Calculated properties

Formula, Space group, Functional, Remark, E_f [eV atom⁻¹]
Ag2RhCl6, R-3, DFT-LDA, doubtful: it includes the strain energy of another functional's geometry, -0.67
Sc9Bi3C2N, P-3m1, r2SCAN meta-GGA, -, -0.92
LaAuZn2, Cmcm, MACE-MPA-0 (machine-learned potential), -, -0.55
Sn4Cd2Te5S, Cmmm, DFT-LDA, -, -0.30
Pd2Au8InSn, P-1, r2SCAN meta-GGA, -, -0.14
CoPtNiSi3, R3m, GGA-PBEsol, -, -0.43
Ni3Ge4, C2/m, PET-OMat-S (machine-learned potential), -, -0.25
ordered Al0.5Ga1.5S3, Cm, GGA-PBEsol, -, -0.76